According to DFT-r2SCAN, CdCl2-type manganese chloride has a maximum on-site magnetic moment of 4.45 Bohr magnetons, a spontaneous magnetization of 0.00 T and a FM stabilisation energy against the most favourable competing order of -2 meV per magnetic atom.